L10 PdZn (space group P4/mmm), (001) surface, ending in Zn over Pd / r2SCAN / electron work function 3.8 eV
L11 PtAg, (10-11)-oriented surface, top layer Ag, then Pt / r2SCAN / electron work function 4.4 eV
spinel FeRh2S4, (100)-oriented surface, top layer 2 S, then 2 Rh / r2SCAN / electron work function 5.4 eV
B2 ZrZn, (111)-oriented surface, top layer Zn, then Zr / r2SCAN / electron work function 4.4 eV
cubic perovskite BaBiO3, (210)-oriented surface, top layer BiO2, then BaO / r2SCAN / electron work function 4.3 eV
ε-Cu3Sn (space group Cmcm), (110) surface, ending in CuSn over 2 Cu, CuSn and 2 Cu / r2SCAN / electron work function 4.5 eV
zeta′-Au5Sn, (11-20)-oriented surface, top layer 3 Au, then Au2Sn / r2SCAN / electron work function 5.0 eV
intermetallic Y3Cu2 (space group Cmmm), (110)-oriented surface, top layer Y, then Cu / r2SCAN / electron work function 3.2 eV
Ni2FeO4 (nickel iron oxide) (space group Fd-3m), (100)-oriented surface, top layer Fe, then Ni2O4 / r2SCAN / electron work function 4.8 eV
Ta8CN7 (space group Fm-3m), (311) surface, ending in half a plane of Ta over 4 N, 4 Ta and CN3 / r2SCAN / electron work function 3.9 eV
Y4CuTe2Se (space group P2/m), (10-1)-oriented surface, top layer Y2CuTe, then Y / r²SCAN+rVV10 / electron work function 3.7 eV
Ca2FeNi3Ge4 (calcium iron nickel germanide) (space group P-4m2), (001)-oriented surface, top layer half a layer of Ca, then Ge / r2SCAN / electron work function 2.2 eV